We ran r2SCAN+rVV10 on a neutral vanadium antisite on the Ni site in Ni2O7PV (space group Cm, #8) (33-site supercell) and found that its net spin magnetisation per cell is 13 μB and its highest spin moment of any atom is 1.692 μB.

When a neutral vacant As site in As2GeRb2 (space group Ibam, #72) (30-site supercell) is calculated with r2SCAN, the net spin magnetisation per cell is 1 μB and the highest spin moment of any atom is 0.163 μB.

When a neutral Te antisite on the Ga site (next to 1 In, 1 Se and 2 Te) in a sheet of ordered In0.75Ga0.25Te0.125Se0.875 (32-site supercell) is calculated with AM05, the net spin magnetisation per cell is 1 μB and the highest spin moment of any atom is 0.421 μB.

We ran r2SCAN+D3(BJ) on Se substituting for Cl in SrH12O6Cl2 (space group P321) (1 in 4) and found that its net spin magnetisation per cell is 1 μB and its highest spin moment of any atom is 0.505 μB.

When a neutral Ir vacancy in Rb4IrO4 (space group C2/m) (36-atom cell) is calculated with SOGGA (remark: doubtful: the moment doesn't fit the electron count, so bands are partly filled on this k-mesh), the net spin magnetisation per cell is 9.703 μB and the highest spin moment of any atom is 1.228 μB.

When a neutral vacant Sc site (9-fold site) in ordered ScVGe0.5Si0.5 (space group P4mm, #99) (24-site supercell) is calculated with PBEsol (remark: doubtful), the net spin magnetisation per cell is 0.000 μB.

We ran TM on N on the O site (2-fold site) in Ca3Ga2O6 (space group I4/mmm, #139) (16.7% N substitution) and found that its net spin magnetisation per cell is 1 μB and its highest spin moment of any atom is 0.564 μB.

We ran HSE06 on Sb on the Fe site in FeGeK2Te4 (space group I-42m, #121) (1 of 4 replaced) and found that its net spin magnetisation per cell is 11 μB and its highest spin moment of any atom is 3.643 μB.

When Au substituting for Ge in ilmenite-type ZnGeO3 (space group R-3) (1 in 8) is calculated with PBEsol, the net spin magnetisation per cell is 1 μB and the highest spin moment of any atom is 0.345 μB.

When Ni on the Si site in O3SiZn (space group Ibam, #72) (1 of 8 replaced) is calculated with mTASK, the net spin magnetisation per cell is 4 μB and the highest spin moment of any atom is 2.201 μB.

When Mn on the Cu site in ordered CuGa0.5Al0.5Te2 (space group I-42m, #121) (1 of 8 replaced) is calculated with r2SCAN (remark: doubtful: the moment doesn't fit the electron count, so bands are partly filled on this k-mesh), the net spin magnetisation per cell is 4.75 μB and the highest spin moment of any atom is 4.422 μB.

When Ag substituting for Mg in Mg2C3 (space group C2/m) (1 in 24) is calculated with PBEsol (remark: doubtful), the net spin magnetisation per cell is 0.321 μB and the highest spin moment of any atom is 0.035 μB.